Calculated properties

- Ru₃WGe₄ in R3: DFT-HSE06 DOS within ~0.2 eV of E_F 0.340 states/eV per atom